clean monoclinic HfO2(-111) slab, F atom (bonded to C, and to Hf of the surface) of intact adsorbed CF4, adsorbate coverage of 0.76 per nm² by r2SCAN+rVV10 → d(F–C) 1.35 angstrom, F–Hf bond length to the surface 2.62 angstrom, height along the surface normal, measured from the adsorbate-free slab's topmost heavy atom 1.4 angstrom
diamond cubic Si [#227], interstitial chlorine complexed with a substitutional bismuth atom, charge 0, atom: Si with 1 Cl at 2.09 Å and 3 Si at 2.31 to 2.34 Å, 2.1 Å from the defect by HSE06 ΔSCF on r2SCAN geometries (remark: such values missed their lab check; one k-point can split like atoms by about 0.3 eV; the frozen core may make Si's shifts 10 to 20% too large) → Si 2p core-level binding energy shift from the defect-free crystal 0.40 eV
wurtzite GaN [#186], hafnium replacing gallium, +1 charge state, 1 × 10²⁰ defects per cm³, excluding scattering by free carriers, isotropic average by r2SCAN + T-matrix and Boltzmann transport (remark: this method missed its lab check on dopants that give free carriers; the defect's scattering is probably a little low) → κ_lat at 300 K with the defect modeled as a pure force-constant perturbation 175 W/(m K)
the gas-phase dissociation ZnMe(NSi2H6) → ZnMe + NSi2H6 by CCSD(T)//ωB97X-D3(BJ) (remark: not checked against measurements) → 0 K bond dissociation energy 4.33 eV